formula, symmetry, functional, E_ad for H2O adsorption [eV]
monoclinic WO3 (001) surface, "P2_1/c, #14", r²SCAN, -0.93